Calculated properties

zinc at the [1-10] tilt Σ11 (113) symmetric coincidence-site-lattice grain boundary in FCC Ir, X_Ir substitutional at the GB, distance to GB plane 1.3 Å, one X atom per 0.86 nm²
functional: r2SCAN
remark: this method missed its lab check
energy change on moving the solute from a substitutional site in bulk Ir to the segregation site: -0.25 eV